Computed values

- bare (100) face of TiN, surface Ti atom (bonded to 5 N, and to O of the adsorbate; 0.1 Å below the adsorbate-free surface's top heavy atom) beside intact adsorbed H2O, at a coverage of 0.86/nm²: r²SCAN ΔSCF on r²SCAN+rVV10 geometries (remark: its lab check passed, but had no case like this) XPS chemical shift of Ti 2p3/2 from the substrate component 0.14 eV, initial-state contribution to the Ti 2p3/2 core-level shift relative to the substrate peak 0.23 eV, final-state relaxation term in BE(Ti 2p3/2) − BE(substrate Ti 2p3/2) -0.09 eV
- clean C54-TiSi₂(001) slab, surface Ti atom (bonded to 8 Si, and to Cl of the adsorbate; level with the adsorbate-free surface's top heavy atom; one of 2 alike) beside intact adsorbed SiCl4, at a coverage of 0.64/nm²: RPBE ΔSCF on r²SCAN+rVV10 geometries (remark: its lab check passed, but had no case like this; the thin slab distorts; the surface is metastable, as it has a lower form; at best metastable, as a reacted form is lower) XPS chemical shift of Ti 2p3/2 from the substrate component 0.42 eV